LiLa2Pt4Ge3 (P-4m2) | r2SCAN | DOS at EF: 0.47 per eV per atom
AcAlNpO6 (P312) | r2SCAN | effective mass of electrons: 11.00 m_0
YAuSi (Immm) | r2SCAN | optical reflectivity R at 450 nm: 40 % | optical reflectivity R at 550 nm: 50 % | optical reflectivity R at 633 nm: 59 % | optical reflectivity R at 650 nm: 58 %
Rb2UCl5 (Pnma) | r²SCAN+U | volume magnetization μ0M: 0.14 T
Zr4AuC3 (P63/mmc) | r2SCAN (remark: metallic, and in good metals electrons carry most of the heat) | bulk-to-shear modulus ratio: 2.05 | compressional wave velocity: 6.00 km/s | transverse elastic wave velocity vt: 3.26 km/s | average acoustic velocity: 3.64 km/s | Debye temperature θD: 439 K | lower limit of lattice thermal conductivity: 1.1 W/m·K
Sr2CrMoO6 (P21/c) | r²SCAN+U | width of the fully spin-polarized energy window below the VBM: 0.57 eV | spin splitting between the conduction band edges: 1.18 eV
La8PdAl2 (C2/m) | r2SCAN | mean net atomic charge of La from Bader analysis: 0.66 e | mean net atomic charge of Pd from Bader analysis: -1.98 e | mean net atomic charge of Al from Bader analysis: -1.65 e
BiZnFeO5 (P21/c) | r²SCAN+U | volume per atom: 13.8 A^3/atom
La2RhCu (Amm2) | r2SCAN | optical reflectivity R at 450 nm: 50 % | optical reflectivity R at 550 nm: 53 % | optical reflectivity R at 633 nm: 57 % | optical reflectivity R at 650 nm: 58 %
Hf2Pd4Cu3 (C2/m) | r2SCAN | L*: 76 | CIELAB a*: 3 | CIELAB b* (+ yellow, − blue): -1 | C* (CIELAB color): 3
RbAuThSe3 (Cmcm) | r²SCAN+rVV10 shifted to the HSE06 gap | long-wavelength refractive index: 2.53 | high-frequency relative permittivity: 6.42 | n at 589 nm: 2.75 | birefringence in the long-wavelength limit: 0.216 | Δn(589 nm): 0.280 | direct absorption onset at α = 1 μm⁻¹: 2.62 eV
Hf2SnB (P63/mmc) | r2SCAN | mean ε2 over 800–2500 nm (interband only, no Drude term): 25
Rh3PdB2 (Pm) | r2SCAN | C11: 260 GPa | C12: 223 GPa | C13: 210 GPa | C22: 271 GPa | C23: 187 GPa | C33: 335 GPa
K4YPu3O12 (I4/mmm) | r2SCAN | distance to the convex hull: 28 meV/atom | cohesive energy: 5.33 eV per atom | crystal density: 6.28 g/cm³ | spin-orbit-corrected formation energy per atom: -2.825 eV per atom
ScWReO8 (P3m1) | r²SCAN+rVV10 | EFG tensor eigenvalue Vzz for Re: 5.26 ×10²¹ V/m² | EFG asymmetry (Re): 0.00 | absolute value of the nuclear quadrupole coupling constant of rhenium: 247 MHz | highest nuclear quadrupole resonance frequency of rhenium: 74.0 MHz
Sr3In (P4/mmm) | r2SCAN | K0: 18 GPa
BaPtIn3 (I4mm) | r2SCAN | K0: 59 GPa
TiNi5Sb (P4/mmm) | r2SCAN | plasma frequency: 2.24 eV | vF,rms: 1.95 ×10⁵ m/s | resistivity–mean free path product (ρλ): 23.2 ×10⁻¹⁶ Ω m² | smallest principal plasma frequency: 1.89 eV | Drude plasma energy (maximum over directions): 2.39 eV | product of resistivity and electron mean free path along the most favourable axis: 20.3 ×10⁻¹⁶ Ω m²
Sc6Fe2Pd (Immm) | r2SCAN | E_f: -0.19 eV per atom
NaCaVO4 (Cmcm) | r2SCAN | effective mass of electrons: 4.30 m_0
Ca2Pt7AlP3 (I-4m2) | r2SCAN | imaginary part of the dielectric constant due to interband transitions at 3 eV: 11 | imaginary part of the dielectric constant due to interband transitions at 5 eV: 7.3
LaTaCo (P4/nmm) | r2SCAN | DOS at EF: 0.79 per eV per atom
Y2PtAgAl4 (Amm2) | r2SCAN | mean net atomic charge of Y from Bader analysis: 1.61 e | mean net atomic charge of Pt from Bader analysis: -3.79 e | mean net atomic charge of Ag from Bader analysis: -2.43 e | mean net atomic charge of Al from Bader analysis: 0.75 e
NpPS (Cm) | r2SCAN | Np 6d projected DOS at the Fermi level (states/eV per Np atom): 0.041 | Np 5f projected DOS at the Fermi level (states/eV per Np atom): 0.31 | P 3p projected DOS at the Fermi level (states/eV per P atom): 0.085 | S 3p projected DOS at the Fermi level (states/eV per S atom): 0.032
La2Ir3CuSn4 (P-4m2) | r2SCAN | EFG tensor eigenvalue Vzz for La: 7.05 ×10²¹ V/m² | EFG asymmetry (La): 0.55 | absolute value of the nuclear quadrupole coupling constant of lanthanum: 35.1 MHz | highest nuclear quadrupole resonance frequency of lanthanum: 7.29 MHz | EFG tensor eigenvalue Vzz for Cu: 2.00 ×10²¹ V/m² | EFG asymmetry (Cu): 0.00
Y2RuSnSi (C2/m) | r2SCAN | imaginary part of the dielectric constant due to interband transitions at 0.5 eV: 31 | imaginary part of the dielectric constant due to interband transitions at 0.75 eV: 29 | imaginary part of the dielectric constant due to interband transitions at 1 eV: 24 | imaginary part of the dielectric constant due to interband transitions at 1.25 eV: 18 | imaginary part of the dielectric constant due to interband transitions at 1.5 eV: 15 | imaginary part of the dielectric constant due to interband transitions at 2 eV: 15
YGaIrO6 (P-31c) | r²SCAN shifted to the HSE06 gap | ordinary-ray index of refraction at a wavelength of 589 nm: 3.82 | refractive index nc at 589 nm: 3.06
BiAsO3 (P21/m) | r²SCAN+rVV10 | shear elastic modulus: 20.5 GPa | E-modulus: 51.4 GPa | Poisson's ratio: 0.25 | crystal density: 6.84 g/cm³ | hydrostatic bulk modulus: 24.9 GPa | universal anisotropy factor AU: 3.8
Na3AuIn3O8 (C2/m) | r2SCAN | VB1–VB2 splitting in the spin channel of the VBM: 0.99 eV
Li4CdAl3 (P-4m2) | r2SCAN | width of the energy range where the principal components of Re ε differ in sign: 0.00 eV | mean ε2 over 800–2500 nm (interband only, no Drude term): 14
KC3O4N3 (C2/m) | r2SCAN | K0: 22 GPa
Nb2RuAu (P4/mmm) | r2SCAN | Nb 4d projected DOS at the Fermi level (states/eV per Nb atom): 1.16 | Ru 4d projected DOS at the Fermi level (states/eV per Ru atom): 0.64 | Au 5d projected DOS at the Fermi level (states/eV per Au atom): 0.15